Calculated properties

SiOCH model surface of methylated a-SiO2 (2.8 Si-CH3/nm², 1.4 OH/nm²), bis(ethylcyclopentadienyl)ruthenium adsorbed on a full inhibitor layer of hexamethyldisilazane (bound by SiMe3(NHSiMe3) + H* → SiC3H9* + SiC3H11N; 0.7 per nm²), 1.45 nm² periodic slab model | transition-state theory on optB88-vdW//r2SCAN+rVV10 (remark: not checked against measurements; one patch of a glass that a learned potential made; the slab may have a lower form; with estimated vibrations) | Arrhenius activation energy of molecular desorption (250 °C) 0.85 eV | log10 of the rate constant of molecular desorption in s⁻¹ (150 °C) 8.0 | log10 of the rate constant of molecular desorption in s⁻¹ (250 °C) 10.0 | log10 of the rate constant of molecular desorption in s⁻¹ (350 °C) 11.3
clean (0001) facet of Ru, RuO4 adsorbed on a full inhibitor layer of pyridine (bound by pyridine → pyridine*; 2.5 per nm²), 1.57 nm² periodic slab model | transition-state theory on optB88-vdW//r2SCAN+rVV10 (remark: not checked against measurements; with estimated vibrations) | Arrhenius activation energy of molecular desorption (250 °C) 2.37 eV | log10 of the rate constant of molecular desorption in s⁻¹ (150 °C) -10.5 | log10 of the rate constant of molecular desorption in s⁻¹ (250 °C) -5.1 | log10 of the rate constant of molecular desorption in s⁻¹ (350 °C) -1.4
clean (110) facet of W, (cyclopentadienyl)tris(dimethylamido)hafnium adsorbed on a full inhibitor layer of benzaldehyde (bound by benzaldehyde → C7H5O* + ½ H2; 2.0 per nm²), 1.48 nm² periodic slab model | transition-state theory on rev-vdW-DF2//r2SCAN+rVV10 (remark: not checked against measurements; with estimated vibrations) | Arrhenius activation energy of molecular desorption (250 °C) 0.69 eV | log10 of the rate constant of molecular desorption in s⁻¹ (150 °C) 10.9 | log10 of the rate constant of molecular desorption in s⁻¹ (250 °C) 12.5
amorphous Si3N4 with 4.3 NH2 and 4.3 NH per nm², carrying the product of N-H* + Mo(NtBu)2(NMe2)2 → N-Mo(NtBu)2(NMe2)* + HNMe2, H2 adsorbed, 2.33 nm² periodic slab model | transition-state theory on optB88-vdW//r2SCAN+rVV10 (remark: not checked against measurements; one patch of a glass that a learned potential made; the slab has a lower form) | Arrhenius activation energy of molecular desorption (250 °C) 0.02 eV | log10 of the rate constant of molecular desorption in s⁻¹ (150 °C) 12.6 | log10 of the rate constant of molecular desorption in s⁻¹ (250 °C) 12.7 | log10 of the rate constant of molecular desorption in s⁻¹ (350 °C) 12.7 | log10 of the rate constant of molecular desorption in s⁻¹ (450 °C) 12.7
amorphous Al2O3 with 7.2×10¹⁴ OH/cm², (diethylamino)trimethylsilane adsorbed, 1.11 nm² periodic slab model | transition-state theory on ωB97M-V//r2SCAN+rVV10 (remark: not checked against measurements; one patch of a glass that a learned potential made; the slab has a lower form) | Arrhenius activation energy of molecular desorption (250 °C) 1.02 eV | log10 of the rate constant of molecular desorption in s⁻¹ (150 °C) 6.8 | log10 of the rate constant of molecular desorption in s⁻¹ (250 °C) 9.1 | log10 of the rate constant of molecular desorption in s⁻¹ (350 °C) 10.7 | log10 of the rate constant of molecular desorption in s⁻¹ (450 °C) 11.8
bare TiN(100), trimethoxy(propyl)silane adsorbed, 1.16 nm² cell | transition-state theory on optB88-vdW//r2SCAN+rVV10 (remark: not checked against measurements; crowded by its periodic images) | Arrhenius activation energy of molecular desorption (250 °C) 2.05 eV | log10 of the rate constant of molecular desorption in s⁻¹ (150 °C) -1.9 | log10 of the rate constant of molecular desorption in s⁻¹ (250 °C) 2.7 | log10 of the rate constant of molecular desorption in s⁻¹ (350 °C) 5.9 | log10 of the rate constant of molecular desorption in s⁻¹ (450 °C) 8.2
amorphous Si2N2O with 1.7 NH2, 3.4 OH and 3.4 NH per nm², GeCl4 adsorbed, 1.18 nm² cell | transition-state theory on HSE06-D3(BJ)//r2SCAN+rVV10 (remark: not checked against measurements; includes a surface proton's move; one patch of a glass that a learned potential made; the slab has a lower form) | Arrhenius activation energy of molecular desorption (250 °C) 0.70 eV | log10 of the rate constant of molecular desorption in s⁻¹ (150 °C) 9.2 | log10 of the rate constant of molecular desorption in s⁻¹ (250 °C) 10.8 | log10 of the rate constant of molecular desorption in s⁻¹ (350 °C) 11.9 | log10 of the rate constant of molecular desorption in s⁻¹ (450 °C) 12.7
amorphous HfO2 with 6.7×10¹⁴ OH/cm², HfCl4 adsorbed on a full inhibitor layer of methanesulfonic acid (bound by MeSO3H + OH* → CH3SO3* + H2O; 4.2 per nm²), less one molecule per cell,, 1.19 nm² periodic slab model | transition-state theory on ωB97M-V//r2SCAN+rVV10 (remark: not checked against measurements; one patch of a glass that a learned potential made; the reference layer relaxed to a lower form; with estimated vibrations) | Arrhenius activation energy of molecular desorption (250 °C) 1.35 eV | log10 of the rate constant of molecular desorption in s⁻¹ (150 °C) 1.4 | log10 of the rate constant of molecular desorption in s⁻¹ (250 °C) 4.5 | log10 of the rate constant of molecular desorption in s⁻¹ (350 °C) 6.6
clean (111) facet of Cu, bis(dimethylamino)dimethylsilane adsorbed, 0.88 nm² periodic slab model | transition-state theory on optB88-vdW//r2SCAN+rVV10 (remark: not checked against measurements) | Arrhenius activation energy of molecular desorption (250 °C) 0.85 eV | log10 of the rate constant of molecular desorption in s⁻¹ (150 °C) 9.5 | log10 of the rate constant of molecular desorption in s⁻¹ (250 °C) 11.5 | log10 of the rate constant of molecular desorption in s⁻¹ (350 °C) 12.8